DFT results

At the a collision-limit estimate on r2SCAN-D4//PBE0-D3(BJ) level, the gas-phase reaction WCl4(NMe2)2 → WCl4(NMe2) + NMe2 (remark: not checked against measurements) shows a log10 of an upper bound on the high-pressure rate constant in s⁻¹ (200 °C) of -2.5, a log10 of an upper bound on the high-pressure rate constant in s⁻¹ (300 °C) of 1.5 and a log10 of an upper bound on the high-pressure rate constant in s⁻¹ (400 °C) of 4.2.

According to a collision-limit estimate on ωB97M-V//PBE0-D3(BJ), the gas-phase reaction Pd(dmp)2 → Pd(dmp) + dmp (dmp: 3-dimethylaminopropyl) (remark: not checked against measurements; unsure, as CCSD(T) disagrees) has a log10 of an upper bound on the high-pressure rate constant in s⁻¹ (200 °C) of -13.8, a log10 of an upper bound on the high-pressure rate constant in s⁻¹ (300 °C) of -7.4 and a log10 of an upper bound on the high-pressure rate constant in s⁻¹ (400 °C) of -2.9.

At the a collision-limit estimate on ωB97M-V//PBE0-D3(BJ) level, the gas-phase reaction Pb(OtBu)2 → Pb(OtBu) + OtBu (remark: not checked against measurements) shows a log10 of an upper bound on the high-pressure rate constant in s⁻¹ (200 °C) of -10.4, a log10 of an upper bound on the high-pressure rate constant in s⁻¹ (300 °C) of -5.1 and a log10 of an upper bound on the high-pressure rate constant in s⁻¹ (400 °C) of -1.3.

According to a collision-limit estimate on r2SCAN-D4//PBE0-D3(BJ), the gas-phase reaction Ni(MeCp)(allyl) → Ni(allyl) + MeCp (remark: not checked against measurements) has a log10 of an upper bound on the high-pressure rate constant in s⁻¹ (200 °C) of -23.5, a log10 of an upper bound on the high-pressure rate constant in s⁻¹ (300 °C) of -15.9 and a log10 of an upper bound on the high-pressure rate constant in s⁻¹ (400 °C) of -10.5.

At the a collision-limit estimate on r2SCAN-D4//PBE0-D3(BJ) level, the gas-phase reaction Ir(allyl)(C2H4)2 → Ir(C2H4)2 + allyl (remark: not checked against measurements) shows a log10 of an upper bound on the high-pressure rate constant in s⁻¹ (200 °C) of -8.0, a log10 of an upper bound on the high-pressure rate constant in s⁻¹ (300 °C) of -3.2 and a log10 of an upper bound on the high-pressure rate constant in s⁻¹ (400 °C) of 0.2.

At the a collision-limit estimate on ωB97M(2)//PBE0-D3(BJ) level, the gas-phase reaction B(iBu)3 → B(iBu)2 + iBu (remark: not checked against measurements) shows a log10 of an upper bound on the high-pressure rate constant in s⁻¹ (200 °C) of -25.0, a log10 of an upper bound on the high-pressure rate constant in s⁻¹ (300 °C) of -16.8 and a log10 of an upper bound on the high-pressure rate constant in s⁻¹ (400 °C) of -11.1.

At the a collision-limit estimate on PBE0-D3(BJ) level, the gas-phase reaction SeH(NH2) → SeH + NH2 (remark: not checked against measurements) shows a log10 of an upper bound on the high-pressure rate constant in s⁻¹ (200 °C) of -8.5, a log10 of an upper bound on the high-pressure rate constant in s⁻¹ (300 °C) of -4.0 and a log10 of an upper bound on the high-pressure rate constant in s⁻¹ (400 °C) of -0.8.

At the a collision-limit estimate on PBE0-D3(BJ) level, the gas-phase reaction [Bi(OiPr)3]2 → 2 Bi(OiPr)3 (remark: not checked against measurements) shows a log10 of an upper bound on the high-pressure rate constant in s⁻¹ (200 °C) of 10.9 and a log10 of an upper bound on the high-pressure rate constant in s⁻¹ (300 °C) of 12.5.